[r2SCAN] wurtzite GaN (space group P6_3mc, #186), native N interstitial paired with a substitutional Si impurity at the Ga site, net charge 0 e (remark: such values missed their lab check, which had only other elements): initial-state Ga 2p binding-energy shift from the perfect crystal (one atom 2.6 Å from the defect's centre) = -0.28 eV, initial-state Ga 2p binding-energy shift from the perfect crystal (mean over 2 atoms 3.0 Å from the defect's centre, the lower in value of 2 sorts there) = -0.41 eV, initial-state Ga 2p binding-energy shift from the perfect crystal (mean over 2 atoms 3.0 Å from the defect's centre, the higher in value of 2 sorts there) = 0.16 eV, initial-state Ga 2p binding-energy shift from the perfect crystal (one atom 3.6 Å from the defect's centre) = 0.04 eV, initial-state Ga 2p binding-energy shift from the perfect crystal (mean over 2 atoms 3.8 Å from the defect's centre) = 0.20 eV